Simulation summary

rocksalt GaN by evGW@r2SCAN => calculated widest band gap in the vicinity of the Fermi level 2.014 eV, calculated energy gap between occupied and unoccupied states 2.014 eV; vs lab value: GaN (wurtzite, P63mc): band gap 3.42 eV (300 K)